Calculated properties

Calculations on the reaction O-H* + Ru(dmbd)(CO)3 → O-Ru(CO)3(dmbd·H)* (Ru(dmbd)(CO)3 = tricarbonyl(2,3-dimethylbutadiene)ruthenium) at a full inhibitor layer of bis(dimethylamino)dimethylsilane (bound by SiMe2(NMe2)2 + H* → SiC4H12N* + C2H7N; 0.7 per nm²) on methylated amorphous SiO2 with 2.8 × 10¹⁴ Si-CH3/cm² and 1.4 × 10¹⁴ OH/cm² (SiOCH model) (cell footprint 1.45 nm², gas pressure set to 10 Pa) with transition-state theory on rev-vdW-DF2//r²SCAN+rVV10 (remark: not checked against measurements; one patch of a glass that a learned potential made; the product can fall back, so it assumes a further step that takes 1 s; the slab may have a lower form; with estimated vibrations) yield a log10 of net reaction events per site per second at 150 °C, disregarding competing reactions of -40.0, a log10 of net reaction events per site per second at 250 °C, disregarding competing reactions of -35.2 and a log10 of net reaction events per site per second at 350 °C, disregarding competing reactions of -32.0.
With transition-state theory on r²SCAN+rVV10, we obtain for the reaction O-H* + HfCl4 → O-HfCl3* + HCl at a full inhibitor layer of methanesulfonic acid (bound by MeSO3H + OH* → CH3SO3* + H2O; 4.2 per nm²), less one molecule per cell, on a-HfO2 (6.7 OH/nm²) (cell footprint 1.19 nm², gas pressure set to 10 Pa) (remark: not checked against measurements; one patch of a glass that a learned potential made; the reference layer relaxed to a lower form; with estimated vibrations) a log10 of net reaction events per site per second at 150 °C, disregarding competing reactions of 3.7, a log10 of net reaction events per site per second at 250 °C, disregarding competing reactions of 3.7 and a log10 of net reaction events per site per second at 350 °C, disregarding competing reactions of 3.2.
With transition-state theory on HSE06-D3(BJ)//r²SCAN+rVV10, we obtain for the reaction [C11H19O2]* + MoO2Cl2 → Cl* + [C11H19O2]MoO2Cl at a full inhibitor layer of 2,2,6,6-tetramethyl-3,5-heptanedione (enol) (bound by Hthd + NH2* → C11H19O2* + NH3; 1.7 per nm²) on amorphous Si3N4 with 4.3 NH2 and 4.3 NH per nm² (1.16 nm² cell, gas at 10 Pa) (remark: not checked against measurements; from a constrained structure, not a true saddle; its edge-sharing tetrahedra may be unusually reactive; one patch of a glass that a learned potential made; the final products' energy is unknown; the slab has a lower form; with estimated vibrations) a log10 of net reaction events per site per second at 250 °C, disregarding competing reactions of -29.8, a log10 of net reaction events per site per second at 400 °C, disregarding competing reactions of -23.2 and a log10 of net reaction events per site per second at 550 °C, disregarding competing reactions of -19.0.
With transition-state theory on HSE06-D3(BJ)//r²SCAN+rVV10, we obtain for the reaction O-H* + Mo(MeCp)(CO)2(NO) → O-Mo(CO)2(NO)* + MeCpH (Mo(MeCp)(CO)2(NO) = dicarbonyl(methylcyclopentadienyl)(nitrosyl)molybdenum) at a full inhibitor layer of acetic acid (bound by AcOH + OH* → C2H3O2* + H2O; 5.4 per nm²) on amorphous Al2O3 with 7.2 OH per nm² (1.11 nm² cell, gas at 10 Pa) (remark: not checked against measurements; one patch of a glass that a learned potential made; the reference layer relaxed to a lower form; the slab has a lower form; with estimated vibrations) a log10 of net reaction events per site per second at 150 °C, disregarding competing reactions of -33.3, a log10 of net reaction events per site per second at 250 °C, disregarding competing reactions of -27.4 and a log10 of net reaction events per site per second at 350 °C, disregarding competing reactions of -23.3.
Calculations on the reaction [C6H5N]H* + Ti(NMe2)4 → [C6H5N]Ti(NMe2)3* + HNMe2 (Ti(NMe2)4 = tetrakis(dimethylamido)titanium) at a full inhibitor layer of aniline (bound by aniline → C6H6N* + ½ H2; 1.9 per nm²) on bare (0001) face of ruthenium (cell footprint 1.57 nm², gas pressure set to 10 Pa) with transition-state theory on rev-vdW-DF2//r²SCAN+rVV10 (remark: not checked against measurements; with estimated vibrations) yield a log10 of net reaction events per site per second at 150 °C, disregarding competing reactions of -2.9, a log10 of net reaction events per site per second at 250 °C, disregarding competing reactions of -3.6 and a log10 of net reaction events per site per second at 350 °C, disregarding competing reactions of -4.1.
Calculations on the reaction HfCp(OMe)3 → C8H13HfO3* + H* (by C-H scission; HfCp(OMe)3 = (cyclopentadienyl)trimethoxohafnium) on bare Mo(110) (1.12 nm² cell, gas at 10 Pa) with transition-state theory on r²SCAN+rVV10 (remark: this method missed its lab check on sticking probabilities) yield a log10 of net reaction events per site per second at 150 °C, disregarding competing reactions of 4.1, a log10 of net reaction events per site per second at 250 °C, disregarding competing reactions of 4.1, a log10 of net reaction events per site per second at 350 °C, disregarding competing reactions of 4.1 and a log10 of net reaction events per site per second at 450 °C, disregarding competing reactions of 4.0.
Calculations on the reaction WCl5 → WCl4* + Cl* at a full inhibitor layer of aniline (bound by aniline → C6H6N* + ½ H2; 2.0 per nm²) on bare W(110) (1.48 nm² cell, gas at 10 Pa) with transition-state theory on r²SCAN+rVV10 (remark: not checked against measurements; from a constrained structure, not a true saddle; the inhibitors move aside, over an unknown barrier; the product can fall back, so it assumes a further step that takes 1 s; with estimated vibrations) yield a log10 of net reaction events per site per second at 250 °C, disregarding competing reactions of 2.8, a log10 of net reaction events per site per second at 400 °C, disregarding competing reactions of 2.2 and a log10 of net reaction events per site per second at 550 °C, disregarding competing reactions of 1.8.
Calculations on the reaction Ru(tmm)(CO)3 → Ru(tmm)(CO)2* + CO* (Ru(tmm)(CO)3 = tricarbonyl(trimethylenemethane)ruthenium) at a full inhibitor layer of butyltrihydroxysilane (bound by Si(nBu)(OH)3 → SiC4H11O3* + ½ H2; 5.6 per nm²) on bare TiN(100) slab (cell footprint 1.78 nm², gas pressure set to 10 Pa) with transition-state theory on r²SCAN+rVV10 (remark: not checked against measurements; a surface atom is drawn up, over an unknown barrier; from a constrained structure, not a true saddle; its electronic state is in doubt; the final products' energy is unknown; with estimated vibrations) yield a log10 of net reaction events per site per second at 150 °C, disregarding competing reactions of -115.4, a log10 of net reaction events per site per second at 250 °C, disregarding competing reactions of -93.8 and a log10 of net reaction events per site per second at 350 °C, disregarding competing reactions of -79.1.
Calculations on the reaction [C6H13S]* + Hf(NMe2)4 → NMe2* + [C6H13S]Hf(NMe2)3 (Hf(NMe2)4 = tetrakis(dimethylamido)hafnium) at a full inhibitor layer of hexanethiol (bound by HexSH → C6H13S* + ½ H2; 6.1 per nm²), less one molecule per cell, on bare (111) face of copper (cell footprint 1.48 nm², gas pressure set to 10 Pa) with transition-state theory on optB88-vdW//r²SCAN+rVV10 (remark: not checked against measurements; from a constrained structure, not a true saddle; the final products' energy is unknown; with estimated vibrations) yield a log10 of net reaction events per site per second at 150 °C, disregarding competing reactions of -67.2, a log10 of net reaction events per site per second at 250 °C, disregarding competing reactions of -55.4 and a log10 of net reaction events per site per second at 350 °C, disregarding competing reactions of -47.3.